DFT results

Task: estimate the r2SCAN result for Sr2LaBiO6 (C2/m, #12).
Answer: 5d-projected electron count per La site in the occupied bands 1.3, VBM-referenced center of mass of the occupied La 5d partial DOS -2.03 eV, 4f-projected electron count per La site in the occupied bands 0.3, VBM-referenced center of mass of the occupied La 4f partial DOS -1.04 eV, 6s-projected electron count per Bi site in the occupied bands 1.0 and VBM-referenced center of mass of the occupied Bi 6s partial DOS -7.95 eV

Task: estimate the r2SCAN+rVV10 result for K2Ce2PuSe6 (C2/m, #12).
Answer: 3p-projected electron count per K site in the occupied bands 6.0, EF-referenced center of mass of the occupied K 3p partial DOS -13.86 eV, 5d-projected electron count per Ce site in the occupied bands 1.9, 4f-projected electron count per Ce site in the occupied bands 1.1, EF-referenced center of mass of the occupied Ce 4f partial DOS -0.55 eV and 6d-projected electron count per Pu site in the occupied bands 2.1

Q: What does r2SCAN+rVV10 give for CsKMg2Bi2 (P4mm, #99)?
A: The 6p-projected electron count per Bi site in the occupied bands is 4.8 and the VBM-referenced center of mass of the occupied Bi 6p partial DOS is -1.51 eV.

Q: What does r2SCAN give for C40 NbSi2 (P6422)?
A: The 4d-projected electron count per Nb site in the occupied bands is 4.6, the EF-referenced center of mass of the occupied Nb 4d partial DOS is -2.88 eV, the 3p-projected electron count per Si site in the occupied bands is 2.6 and the EF-referenced center of mass of the occupied Si 3p partial DOS is -4.21 eV.

Q: What does r2SCAN give for Cu3Au13 (Amm2, #38)?
A: The 3d-projected electron count per Cu site in the occupied bands is 9.8, the EF-referenced center of mass of the occupied Cu 3d partial DOS is -2.31 eV, the 5d-projected electron count per Au site in the occupied bands is 9.8 and the EF-referenced center of mass of the occupied Au 5d partial DOS is -4.47 eV.

Q: What does r2SCAN give for Ba2ZnS2F2 (P-4m2, #115)?
A: The 2p-projected electron count per F site in the occupied bands is 5.8 and the VBM-referenced center of mass of the occupied F 2p partial DOS is -4.18 eV.

Task: estimate the r2SCAN result for RbCuZrS3 (Cmcm, #63).
Answer: 4p-projected electron count per Rb site in the occupied bands 6.0, VBM-referenced center of mass of the occupied Rb 4p partial DOS -11.22 eV, 3d-projected electron count per Cu site in the occupied bands 9.6, VBM-referenced center of mass of the occupied Cu 3d partial DOS -2.39 eV, 4d-projected electron count per Zr site in the occupied bands 2.7 and 3p-projected electron count per S site in the occupied bands 4.9

Task: estimate the r2SCAN result for PdCu4Al5 (P4/mmm).
Answer: 4d-projected electron count per Pd site in the occupied bands 9.4, EF-referenced center of mass of the occupied Pd 4d partial DOS -4.53 eV, 3d-projected electron count per Cu site in the occupied bands 9.7, EF-referenced center of mass of the occupied Cu 3d partial DOS -4.45 eV, 3p-projected electron count per Al site in the occupied bands 2.5 and EF-referenced center of mass of the occupied Al 3p partial DOS -4.76 eV

Q: What does r2SCAN give for Sc2Ni8P (Amm2, #38)?
A: The 3d-projected electron count per Sc site in the occupied bands is 1.9, the EF-referenced center of mass of the occupied Sc 3d partial DOS is -2.48 eV, the 3d-projected electron count per Ni site in the occupied bands is 8.9, the EF-referenced center of mass of the occupied Ni 3d partial DOS is -2.14 eV, the 3p-projected electron count per P site in the occupied bands is 3.9 and the EF-referenced center of mass of the occupied P 3p partial DOS is -5.32 eV.

Q: What does r2SCAN give for SrLaRh2Ga4 (Amm2)?
A: The 5d-projected electron count per La site in the occupied bands is 2.1, the EF-referenced center of mass of the occupied La 5d partial DOS is -2.54 eV, the 4f-projected electron count per La site in the occupied bands is 0.2, the EF-referenced center of mass of the occupied La 4f partial DOS is -1.62 eV, the 4d-projected electron count per Rh site in the occupied bands is 8.4 and the EF-referenced center of mass of the occupied Rh 4d partial DOS is -2.56 eV.

Q: What does r2SCAN give for Mg2TiIr5Si2 (P4/mbm, #127)?
A: The 3d-projected electron count per Ti site in the occupied bands is 2.8, the EF-referenced center of mass of the occupied Ti 3d partial DOS is -2.81 eV, the 5d-projected electron count per Ir site in the occupied bands is 8.2, the EF-referenced center of mass of the occupied Ir 5d partial DOS is -3.23 eV, the 3p-projected electron count per Si site in the occupied bands is 2.9 and the EF-referenced center of mass of the occupied Si 3p partial DOS is -5.43 eV.

Q: What does r2SCAN give for Y2Ni3IrSi4 (P-4m2, #115)?
A: The 3p-projected electron count per Si site in the occupied bands is 3.0 and the EF-referenced center of mass of the occupied Si 3p partial DOS is -3.97 eV.